First-principles data

[rev-vdW-DF2//r²SCAN+rVV10] clean W(110), reaction [C2H3O2]* + MoO2(acac)2 → acac* + [C2H3O2]MoO2(acac)* (MoO2(acac)2 = bis(acetylacetonato)dioxomolybdenum) at a full inhibitor layer of acetic acid (bound by AcOH → C2H3O2* + ½ H2; 7.4 per nm²), less one molecule per cell,, 1.48 nm² supercell (remark: not checked against measurements; from a constrained structure, not a true saddle; its electronic state is in doubt): transition-state energy relative to the separated reactants = 6.15 eV, ΔE‡ (from the adsorbed state) = 6.78 eV
[transition-state theory on r²SCAN+rVV10] amorphous Al2O3 with 7.2 OH/nm², bis(acetylacetonato)dioxomolybdenum adsorbed on a full inhibitor layer of bis(dimethylamino)dimethylsilane (bound by SiMe2(NMe2)2 + H* → SiC4H12N* + C2H7N; 1.8 per nm²), 10 Pa gas pressure, 1.11 nm² cell (remark: not checked against measurements; crowded by its periodic images; one patch of a glass that a learned potential made; the slab has a lower form; with estimated vibrations): log10 θ_mol,eq (fractional, non-reactive) at 250 °C = -8.0
[optB88-vdW//r²SCAN+rVV10] TiN(100) (clean surface), inhibitor layer of 1,3-diisopropylimidazol-2-ylidene (bound by IiPr → C9H15N2* + ½ H2), 1.78 nm² supercell (remark: r2SCAN+rVV10 missed its lab check on layers' densities and losses; its electronic state is in doubt): reaction energy per newly adsorbed molecule as the surface density rises from 0 to 0.6 molecules/nm² = -1.51 eV
[transition-state theory on rev-vdW-DF2//r²SCAN+rVV10] clean Cu(111), HfCl4 adsorbed on a full inhibitor layer of diethyl disulfide (bound by Et2S2 → 2 C2H5S*; 2.7 per nm²), 10 Pa gas pressure, 1.48 nm² cell (remark: not checked against measurements; with estimated vibrations): log10 θ_mol,eq (fractional, non-reactive) at 250 °C = -9.5
[HSE06-D3(BJ)//r²SCAN+rVV10] surface-hydroxylated (-111)-oriented monoclinic HfO2 carrying 2.3 terminally bound and 2.3 bridged OH per nm², reaction O-H* + Hf(NMe2)4 → O-Hf(NMe2)3* + HNMe2 (Hf(NMe2)4 = tetrakis(dimethylamido)hafnium) at a full inhibitor layer of aniline (bound by aniline + OH* → C6H6N* + H2O; 4.6 per nm²), less one molecule per cell,, 1.31 nm² supercell (remark: not checked against measurements; a higher saddle may lie on the way; from a constrained structure, not a true saddle): transition-state energy relative to the separated reactants = 2.91 eV, ΔE‡ (from the adsorbed state) = 3.71 eV, ΔETS, inhibited minus uninhibited surface, each at its best site = 5.79 eV
[transition-state theory on r²SCAN+rVV10] ruthenium (0001) surface with an ordered (2×2) oxygen adlayer in hcp hollows at 1/4 monolayer coverage, MoCl5 adsorbed on a full inhibitor layer of (dimethylamino)trimethylsilane (bound by SiMe3(NMe2) → SiC3H9* + C2H6N*; 1.1 per nm²), 10 Pa gas pressure, 1.76 nm² cell (remark: not checked against measurements; the inhibitors move aside, over an unknown barrier; with estimated vibrations): log10 θ_mol,eq (fractional, non-reactive) at 400 °C = 0.0
[r²SCAN+rVV10] methylated amorphous SiO2 (a model of SiOCH), with 2.8 Si-CH3 and 1.4 OH per nm², H2 adsorbed on a full inhibitor layer of (dimethylamino)dimethyl(octyl)silane (bound by SiMe2(nOct)(NMe2) + H* → SiC10H23* + C2H7N; 0.7 per nm²), 1.45 nm² cell (remark: one patch of a glass that a learned potential made; the slab may have a lower form): shortest H–O distance between the molecule and the surface (H in the molecule, O in the surface) = 2.61 Å, net Bader charge of the adsorbed molecule = 0.00 e
[transition-state theory on ωB97M-V//r²SCAN+rVV10] β-Si3N4(0001) with 6.0 OH and 6.0 NH per nm², carrying the product of Mo(cht)(CO)3 → Mo(cht)(CO)2* + CO, reaction Mo(cht)(CO)2* + H2 → MoH(CO)2(cht·H)*, 10 Pa gas pressure, 1.50 nm² cell (remark: not checked against measurements; an approximate top, which may be no true saddle; the precursor's own reaction is doubtful; the slab has a lower form; with estimated vibrations): log10 of the first-order rate constant for reaction of the adsorbed species, in s⁻¹, at 250 °C = -4.3
[r²SCAN+rVV10] clean Mo(110), reaction AlCl3 → AlCl* + Cl* + Cl* at a full inhibitor layer of butanethiol (bound by BuSH → C4H9S* + ½ H2; 5.9 per nm²), 1.54 nm² supercell (remark: not checked against measurements; from a constrained structure, not a true saddle; the inhibitors move aside, over an unknown barrier; the top may be a constrained point on the way into the layer): transition-state energy relative to the separated reactants = 1.58 eV